DFT results

Task: estimate the WC result for 3C-gallium monophosphide(110) (21.1 Å film).
Answer: surface energy 0.87 J/m²
In the lab, it shows a surface energy of 1.9 J/m² (zinc-blende, (110) face).

Q: What does AM05 give for NiAs-type chromium monoantimonide(10-10) in P6$_3$/mmc (6.7 Å film) (remark: doubtful: it includes the strain energy of another functional's geometry)?
A: The surface energy is 1.23 J/m².